Sr$_{2}$TeBr$_{2}$ (space group R$\bar{3}$m); r2SCAN+D3(BJ); computed band gap: 3.2 eV
CsCl-type InRh, +1.5% axial strain in the [111] direction; PBEsol; computed band gap: 0.0 eV
Sc$_{2}$KRbAs$_{2}$O (space group I4mm); HSE06; computed band gap: 0.7 eV
Co$_{2}$Cr$_{2}$VNb$_{3}$ (space group Cmmm); HSE06; computed band gap: 0.0 eV